We ran DFT (r2SCAN) on the P-doped Co Σ11(113) grain boundary (substitution at the loose site) and found that its ΔE_seg per defect is -0.236 eV, its specific grain-boundary energy is 0.187 J/m2, its excess volume per unit area is 0.997 Å and its RA is 0.9757 fΩ m².